Calculated properties

Calculations on gaseous AlH2(nPr) (name: dihydrido(propyl)aluminium) with ωB97M-V//ωB97X-D3(BJ) yield an E(cation//cation) − E(cation//neutral) of -0.99 eV.
With r2SCAN meta-GGA, we obtain for W (space group Im-3m) (in tension along [221], other stresses relaxed) a volume change at 30% tensile strain of 13.0 %.
With HSE06 + Boltzmann transport with a constant mean free path, we obtain for CaHgPb (space group P63/mmc) (crystal structure from r2SCAN) (remark: the same calculation in r2SCAN missed its lab check) an apparent Hall density at T = 295 K based on the magnitude of the average R_H of 1.73 ×10²² cm⁻³ and a ratio of Hall mobility to mean free path (in nm) at 295 K of 1.63 cm²/Vs.
Calculations on the etch step (*O)3SiCl + HF(g) + H2O(g) → (*O)3SiF + HCl(g) + H2O(g) (HF replacing Cl, with H2O as the proton's relay) on low-cristobalite SiO2(101) carrying 4.9 single silanol (≡Si–OH) sites per nm² (periodic slab with a lateral area of 1.63 nm²) with HSE06-D3(BJ)//r2SCAN+rVV10 (remark: not checked against measurements) yield an energy of co-adsorption of both molecules prior to reaction (exothermic negative) of -1.22 eV, a ΔE_rxn with reactants and products at infinite separation of -0.33 eV and a reaction energy from separated reactants to separated products at the most favorable site found of -0.42 eV.
With HSE06 ΔSCF on r2SCAN geometries, we obtain for an In atom (with a share of the trapped electrons; neighbours O at 2.09, 2.10 and 2.13 Å; nearest metal Zn at 2.59 Å; 1.66 Å from the defect) at an O vacancy (charge 0; the missing O was bonded to 1 In and 2 Zn; nearest metals In at 1.7 Å, Zn at 1.7 Å, Zn at 2.6 Å, In at 3.5 Å and In at 3.6 Å) in amorphous In-Zn oxide (In:Zn = 5:1) (remark: not checked against measurements; a learned potential made the glass) a XPS chemical shift ΔE_b of the In 3d level relative to its mean in the defect-free film of -0.64 eV.
With rev-vdW-DF2, we obtain for C2H2 adsorbed on CoAl(110) exposing both Al and Co atoms a d_min(C–Co), adsorbate C to surface Co of 2.03 Å, a d_min(C–Al), adsorbate C to surface Al of 2.07 Å, a C–H bond distance in the adsorbate of 1.10 Å and a C–C bond length in the adsorbate of 1.38 Å.
Calculations on an H atom (neighbours Ga at 1.65 Å (which has 3 O), Ga at 1.85 Å (3 O); nearest O at 2.70 and 2.74 Å) at an O vacancy holding one H (charge +1; as H on metal; the missing O was bonded to 3 Ga; nearest metals Ga at 1.7 Å, Ga at 2.0 Å, Ga at 2.2 Å, Ga at 3.5 Å and Ga at 3.5 Å) in amorphous In-Ga-Zn oxide (In:Ga:Zn = 1:3:2) with r2SCAN meta-GGA (remark: such values missed their lab check, which had only other elements; a learned potential made the glass) yield a ²H quadrupolar coupling constant (C_Q) of 0.061 MHz and an asymmetry parameter of the nuclear quadrupole interaction of 0.42.
Calculations on the dissociation of CH3CH* into CH2CH* and H* on N-terminated ε-TaN(10-11) with rev-vdW-DF2 (remark: the barrier may be too low, as DFT didn't follow the whole path) yield a length of the breaking C-H bond in the transition state of 1.81 Å, a magnitude of the imaginary frequency at the transition state in the rigid-slab approximation of 316 cm-1, a Q_ads^TS (Bader, net) of -0.96 e and a zero-point energy contribution to the forward activation barrier of -0.10 eV.